DFT results

[a mean-field microkinetic model on optB88-vdW//rev-vdW-DF2 (worse than guessing on published processes)] thermal ALD of NbSi2 on Si-terminated NbSi2(10-12) from NbH3Cp2, then SiH3CH3, doses: 10 Pa for 2 s then 100 Pa for 10 s, with 5 s purges (remark: this model missed its lab check; the model has no sink for the precursor's carbon, so any that stays limits growth; saturation is unsure, as dense layers rebuild the surface; no growth of NbSi2, with solid C favoured; that may be false, as this functional puts deposition too far uphill): net Nb loading per cycle at T = 200 °C = 0.00 atoms/nm², net Si loading per cycle at T = 200 °C = 0.00 atoms/nm²